First-principles data

crystal; symmetry; case; theory; remark; result
decomposition of SiH3CH3* to SiH2CH3* + H* over Co/Si-terminated CoSi(100) in the presence of coadsorbed CH2CHCH2 (3.4 nm⁻²); -; A = 1.17 nm²; rev-vdW-DF2; "this method missed its lab check on clean surfaces' barriers; the layer rearranges into a higher form than its reference, and a lower one may exist; the barrier may be too high, as the path starts above the reactants' lowest state"; "activation barrier relative to the adsorbed reactant 0.35 eV; reverse E_a relative to isolated adsorbed products 0.37 eV"
amorphous InGaZnO4 with 6.9 OH per nm²; -; "band of the bend of OH bonded to Ga and In (the 2nd highest in wavenumber of 3 such; one mode per cell) at the reacting site after the step O-H* + O-SiH2(NEt2)* → (O)2SiH2* + HNEt2 (earlier: SiH2(NEt2)2 binds at O-H and loses NEt2 as HNEt2), 1.2 nm² cell"; r²SCAN+rVV10; "one small patch, and a learned potential made the glass; the product may have lower forms"; contribution of the assigned motion to the band 71 %
glassy TiSi2O6; -; one NH3 molecule, at one cell's bottleneck, in a ring of 5 Ti, 7 Si and 12 O atoms, centred 1.95 Å from the nearest atom of the undisturbed glass, closest contact H to O 2.20 Å; rev-vdW-DF2 on r²SCAN+rVV10 geometries; "not checked against measurements; a learned potential made the glass; a lower path may be missing"; "permeation activation energy E_P (maximum along the most favorable pathway through the glass, measured from the free gas) 0.17 eV; diffusion activation energy E_D (maximum along the most favourable pathway through the glass, measured from the most stable site) 1.35 eV"
tetragonal GeSi3; P-4m2; substitutional magnesium impurity at the germanium site (MgGe), chemically ordered alloy; DD-RSH-CAM; "a charge may not be stable; this method missed its lab check"; double acceptor level (-2/-1) below E_c 0.19 eV
zinc-blende GaAs; F-43m; interstitial W, net spin 2 μB at charge +2 and 1 μB at charge +1; DD-r²SCAN; such barriers missed their lab check, and real ones can be far lower; "Marcus electron-capture barrier, q = +2 0.76 eV; Marcus-theory energy barrier to hole capture, initial charge +1 0.12 eV"
Si(111), with one OH on each top Si atom; -; reaction O-H* + SiH3(NiPr2) → O-SiH3* + HNiPr2 (first ligand exchange), simulation cell of area 1.15 nm²; r²SCAN+rVV10; not checked against measurements; "adsorption energy E_ads of the reactant (negative = exothermic) -0.60 eV; E(separated products) − E(separated reactants) -0.74 eV; ΔE (separated reactants → adsorbed products, before desorption) -1.09 eV; gaseous product desorption energy 0.35 eV"
amorphous In-Ga-Zn oxide (In:Ga:Zn = 3:1:2); -; "O atom (bonded to 5 In; to 4 In without the defect; 2.82 Å from the defect) at an O vacancy (charge 0; the missing O was bonded to 4 In; nearest metals In at 2.0 Å, In at 2.1 Å, In at 2.2 Å, In at 2.6 Å and Ga at 3.5 Å)"; DFT (r2SCAN); "such values missed their lab check; a learned potential made the glass; includes a lasting rearrangement of the glass"; "C_Q(¹⁷O) 1.43 MHz; electric field gradient asymmetry parameter 0.88"
cubic CdS (cadmium sulfide); F-43m; under (111)[11-2] shear, all other stress components relaxed; DFT (r2SCAN); -; "shortest Cd–S bond length at peak stress among bonds present in the unstrained crystal 2.55 Å; d_max(Cd–S) at peak stress over pairs that are neighbors at zero strain 2.60 Å"
the reaction BH3* → BH2* + H* on Ir(111) precovered with 1.9 hfac per nm²; -; 1.61 nm² cell, hfac: hexafluoroacetylacetonate; optB88-vdW//rev-vdW-DF2; "the same calculation in rev-vdW-DF2 missed its lab check on clean surfaces' barriers; no saddle was found on the path"; "top of the proposed energy profile, referenced to the adsorbed reactant 0.23 eV; E_max(proposed path) − E(separately adsorbed products) 0.19 eV"
the reaction Si2Cl6* → SiCl2SiCl3* + Cl* on Ni/Si-terminated NiSi(111) precovered with 5.2 Cl per nm²; -; 1.16 nm² cell; r²SCAN+rVV10//rev-vdW-DF2; "the same calculation in rev-vdW-DF2 missed its lab check on clean surfaces' barriers; the barrier may be too high, as the path starts above the reactants' lowest state; the layer rearranges into a higher form than its reference, and a lower one may exist; the search may have missed a lower arrangement of the layer"; "activation barrier relative to the adsorbed reactant 1.64 eV; energy of the activated complex relative to the reactant in the gas phase 1.13 eV; coverage-induced shift of the transition-state energy from its clean-surface value, both relative to the gas phase 1.18 eV"
In-Zn-O in the amorphous phase (In:Zn at. ratio 1:3); -; "O atom (bonded to 1 In and 3 Zn; 3.67 Å from the defect) at an O vacancy (charge +2; the missing O was bonded to 1 In and 3 Zn; nearest metals Zn at 2.3 Å, In at 2.3 Å, Zn at 2.6 Å, Zn at 2.7 Å and Zn at 2.7 Å)"; DFT (r2SCAN); "not checked against measurements; a learned potential made the glass; without the cell's charged background, about 0.2 eV higher per unit of positive charge; with the core hole its sign may differ"; "initial-state O 1s core-level shift (CLS) from the mean O binding energy in the defect-free film -0.07 eV; defect-induced initial-state shift in the O 1s binding energy of the same atom 0.01 eV"
reaction Al(C2H5)(EtCp)* → Al(C2H5)* + (EtCp)* on Al-terminated Ni2Al3(10-11); -; -; optB88-vdW//rev-vdW-DF2; "this method puts whole depositions too far uphill; an adsorbate's ring lies on the surface, and has nearly left its metal"; reaction energy relative to isolated adsorbed species, without coadsorbate interactions -0.69 eV
rutile tin dioxide; -; substitutional rhodium impurity at the tin site (RhSn), charge 0, spin 1/2, about D2h symmetry, nucleus: Rh with 6 O at 1.97 to 2.01 Å, part of the defect and with the most spin; hybrid DFT (HSE06); "transition-metal guests' couplings missed their lab check; the orbital term is left out, and may be large"; "smallest-magnitude eigenvalue of the ¹⁰³Rh hyperfine tensor A 16.6 MHz; intermediate-magnitude principal value of the ¹⁰³Rh hyperfine tensor 18.2 MHz; largest-magnitude principal value of the ¹⁰³Rh hyperfine tensor 88.1 MHz; core-polarization part of the isotropic ¹⁰³Rh hyperfine coupling 14.8 MHz"
rutile germanium dioxide; -; substitutional vanadium impurity at the germanium site, charge 0, spin 1/2, about D2h symmetry, nucleus: O with 2 Ge at 1.87 to 1.90 Å and 1 V at 1.91 Å, 1.91 Å from the atom with the most spin, mean of 4 alike; r²SCAN on HSE06 geometries; in a test radical the isotropic part was over 25% off the all-electron value; "¹⁷O Fermi contact term 4.35 MHz; A_dip(¹⁷O) (A∥ = A_iso + 2A_dip) 3.15 MHz"
amorphous In-Ga-Zn oxide (In:Ga:Zn = 2:1:3); -; "O atom (bonded to 2 In and 2 Zn; 3.00 Å from the defect) at interstitial H (charge -1; as H on metal; nearest metals Zn at 1.7 Å, Zn at 1.7 Å, Zn at 2.6 Å, Zn at 2.7 Å and Zn at 3.0 Å)"; DFT (r2SCAN); "not checked against measurements; a learned potential made the glass; usually not the lowest form at this charge; includes a lasting rearrangement of the glass; without the cell's charged background, about 0.2 eV higher per unit of positive charge; with the core hole its sign may differ"; "initial-state O 1s core-level shift (CLS) from the mean O binding energy in the defect-free film -0.33 eV; defect-induced initial-state shift in the O 1s binding energy of the same atom -0.03 eV"
Ti2AlN; P63/mmc; cleavage on the (10-10) plane, MAX-phase structure, a corrugated cut whose sides interlock by 0.86 Å, with Al outermost on both sides; DFT (r2SCAN); this cut was chosen for its relaxed work, and a flat one may break fewer bonds; "rigid decohesion energy at an opening of 1.05 Å 2.500 J/m²; rigid decohesion energy at an opening of 1.4 Å 3.025 J/m²; rigid decohesion energy at an opening of 1.9 Å 3.424 J/m²; rigid decohesion energy at an opening of 2.6 Å 3.711 J/m²; rigid decohesion energy at an opening of 3.6 Å 3.915 J/m²; ideal work of separation (rigid, fully separated) 4.043 J/m²"
one niobium atom incorporated on the rhodium sublattice of RhAl at 0.2 Å below the Al/Rh-terminated (110) face; -; -; rev-vdW-DF2; this method missed its lab check on pure metals; "substitution energy E_sub (Nb on the Rh site, elemental solid reference states) 2.48 eV; solute segregation energy (zero at the corresponding site 4.3 Å deep, negative where this site is more stable) -0.75 eV"
amorphous In-Ga-Zn-O (In:Ga:Zn = 1:4:1); -; "O atom (bonded to 2 Ga and 1 Zn; 3.12 Å from the defect) at interstitial H (charge +1; as a hydroxyl; nearest metals Ga at 2.4 Å, In at 2.8 Å, Ga at 2.8 Å, Ga at 3.0 Å and In at 3.1 Å)"; HSE06 on r²SCAN geometries; "such values missed their lab check; a learned potential made the glass"; C_Q(¹⁷O) 4.73 MHz
adsorbate-free Ta(110); -; "N atom (bonded to 2 C and Si, and to Ta of the surface; one of 2 alike) of intact adsorbed SiMe2(NMe2)2, at a coverage of 0.81/nm²"; RPBE ΔSCF on r²SCAN+rVV10 geometries; "not checked against measurements; at best metastable, as a reacted form is lower"; vacuum-referenced N 1s binding-energy shift (work function of the adsorbate-free surface added) vs. gas-phase SiMe2(NMe2)2 (N bonded to 2 C and Si) 1.03 eV
amorphous In-Ga-Zn-O (In:Ga:Zn = 3:1:1); -; "O atom (bonded to 2 In and 1 Ga; 2.77 Å from the defect) at an O vacancy (charge 0; the missing O was bonded to 3 In and 1 Zn; nearest metals In at 1.8 Å, In at 2.1 Å, Zn at 2.4 Å, In at 2.4 Å and Ga at 2.9 Å)"; HSE06 on r²SCAN geometries; "such values missed their lab check; a learned potential made the glass"; C_Q(¹⁷O) 5.70 MHz
the gas-phase protolysis SiF(CH3)3 + HF → SiF2(CH3)2 + CH4; -; -; transition-state theory with Eckart tunneling on PW6B95-D3(BJ)//ωB97X-D3(BJ); the same calculation in ωB97M-V missed its lab check on rates; "log10 k at 100 °C (high-pressure limit, k in cm³ molecule⁻¹ s⁻¹) -30.2; log10 k at 200 °C (high-pressure limit, k in cm³ molecule⁻¹ s⁻¹) -26.7; log10 k at 300 °C (high-pressure limit, k in cm³ molecule⁻¹ s⁻¹) -24.3; log10 k at 400 °C (high-pressure limit, k in cm³ molecule⁻¹ s⁻¹) -22.6"
monoclinic hafnium oxide; -; substitutional calcium impurity at the hafnium site (CaHf), charge state -1, total spin 1/2, approximate point group C1; DD-PBE0 on HSE06 geometries; this charge is never the stable one; "total calcium spin population 0.00 electrons; total hafnium spin population -0.03 electrons; total oxygen spin population 1.03 electrons"
β-phase Si3N4 (0001) surface with areal densities of 6.0 NH2/nm² and 6.0 NH/nm²; -; "band of the antisymmetric deformation of CH3 bonded to C (mixed with the antisymmetric deformation of CH3 bonded to N; 12 modes per cell) at the reacting site after the step N-H* + Mo(NtBu)2(NMe2)2 → N-Mo(NtBu)2(NMe2)* + HNMe2, simulation cell of 1.5 nm²"; DFT (PBEsol); "such values missed their lab check in r2SCAN+rVV10; the product may have lower forms"; intensity-weighted average harmonic wavenumber 1412 cm-1
substitutional S–V_Ru pair diffusion along the Σ3 (111)[1-10] symmetric tilt grain boundary in CsCl-type RuAl; -; -; DFT (PBEsol); "not checked against measurements; the defect's lowest form includes an antisite, and might come apart; a path might leave an antisite behind"; "minimum migration barrier over directions, relative to the bulk value 0.24 eV; migration barrier in the easiest direction minus the bulk's, plus the segregation energy -1.14 eV"
wurtzite gallium nitride; P6_3mc; defect pair of fluorine in an interstitial position and a substitutional phosphorus impurity at the nitrogen site (F_i–P_N), charge +1, Cs symmetry, local vibrational mode: the 2nd highest of 4, mainly a stretch of Ga-P, in a phonon gap; DFT (r2SCAN); its lab check passed, but had no case like this; harmonic frequency 485 cm-1
oxidative addition Mo(CH2CHCHCH2)2(g) + SiH4(g) → MoH(CH2CHCHCH2)2(SiH3)(g); -; -; PBE0-D3(BJ)//ωB97X-D3(BJ); "the same calculation in ωB97M-V missed its lab check on activation energies; a lower saddle may exist; part of the path wasn't followed, so the barrier may be higher"; TS enthalpy at 298 K relative to the separated reactants, triplet path -18.2 kJ/mol
amorphous In-Ga oxide (In:Ga = 1:2); -; "Ga atom (bonded to 4 O; 3.89 Å from the defect) at an O vacancy (charge 0; the missing O was bonded to 1 In and 2 Ga; nearest metals Ga at 1.5 Å, In at 1.5 Å, Ga at 2.5 Å, Ga at 3.3 Å and In at 3.4 Å)"; HSE06 on r²SCAN geometries; "such values missed their lab check; a learned potential made the glass"; C_Q (e²qQ/h) of ⁷¹Ga -14.3 MHz
gaseous Rh(NH2); -; name: amidorhodium; G0W0@ωB97X-D3(BJ)//ωB97X-D3(BJ); not checked against measurements; "E_B of occupied level 7 (numbered from the HOMO, degenerate levels grouped) 8.9 eV; E_B of occupied level 8 (numbered from the HOMO, degenerate levels grouped) 9.0 eV; E_B of occupied level 9 (numbered from the HOMO, degenerate levels grouped) 10.8 eV; E_B of occupied level 10 (numbered from the HOMO, degenerate levels grouped) 12.8 eV; E_B of occupied level 11 (numbered from the HOMO, degenerate levels grouped) 13.3 eV; E_B of occupied level 12 (numbered from the HOMO, degenerate levels grouped) 15.7 eV"
unsupported (110) slab of rutile TiO2 (space group P42/mnm) containing 6 cation layers; -; (2×1) surface supercell, unpassivated, 2 Ga_Ti + 1 V_O per 38 Å², dopants in the top cation layer; PBEsol on r²SCAN+rVV10 geometries; not checked against measurements; "solution energy (taking up β-Ga2O3 and giving off rutile TiO2) 0.569 eV per Ga; dopant-induced shift in the vacuum-level step ΔE_vac (dopant side minus far side) -0.33 eV"
reactant complex of the gas-phase abstraction Rh(EtCp)(chd) + Br → Rh(cyclo[C(CH2CH2)CHCHCHCH])(chd) + HBr; -; "doublet; chd: 1,3-cyclohexadiene"; PW6B95-D3(BJ)//ωB97X-D3(BJ); not checked against measurements; enthalpy relative to the separated reactants at 298 K -111.3 kJ/mol
Ga-Zn-O in the amorphous phase (Ga:Zn at. ratio 5:1); -; Ga atom (bonded to 4 O at 1.82 to 1.89 Å) (the lower in coupling of 2 such), pristine, quenched model 7; r²SCAN with semicore states; "such values missed their lab check; a learned potential made the glass"; C_Q (e²qQ/h) of ⁷¹Ga 8.5 MHz
corundum (alumina); -; defect pair of copper in an interstitial position and a substitutional carbon impurity at the oxygen site (Cu_i–C_O), charge 0, C1 symmetry, local vibrational mode: the highest of 2; HSE06 at r²SCAN's lattice; its lab check passed, but had no case like this; harmonic frequency 968 cm-1